Q: What does GGA-PBEsol give for V2W3Sn (space group Cmmm)?
A: The V/N is 15.4 Å³/atom.

Task: estimate the WC result for the MgPbSnSe3 (11-20) surface (space group P3m1) (slab thickness = 4.1 Å).
Answer: electron affinity 3.27 eV

Task: estimate the GGA-PBEsol result for a Ta substitutional on Zr in CaZrMn4Si4 (space group P4/mmm) (substitution level 1/4).
Answer: density of states within about 0.4 eV of the Fermi energy 0.571 states/eV per atom, spin polarization near EF 3.88 %, net magnetic moment of the simulation cell (spin only) 29.61 μB and maximum local spin moment 1.892 μB

Task: estimate the GGA-PBEsol result for a Mn substitutional on Fe in TaVFe4 (space group F-43m) (substitution level 1/16) (remark: doubtful).
Answer: density of states within about 0.4 eV of the Fermi energy 1.395 states/eV per atom, spin polarization near EF -2.60 %, net magnetic moment of the simulation cell (spin only) 9.512 μB and maximum local spin moment 1.001 μB

Q: What does WC give for the (001) surface of PtCu (space group I41/amd) (20.9 Å film) (remark: doubtful: it includes the strain energy of another functional's geometry)?
A: The surface formation energy is 2.09 J m-2.

Task: estimate the r²SCAN+rVV10 result for a Fe substitutional on In (site 2 of 2) in Y9In3N2 (space group P-3m1) (substitution level 1/6).
Answer: energy of substitution 2.56 eV

Task: estimate the PBEsol+DMFT result for Mg4Co (space group C2/c).
Answer: highest long-lived on-site d-electron moment in the paramagnetic (PM) phase 0.575 μB and largest instantaneous d-shell magnetic moment 1.365 μB

Task: estimate the r²SCAN result for Al substituting for Ga in Ba2RuIrGa6 (space group Fm-3m) (1 in 24).
Answer: energy of substitution 0.03 eV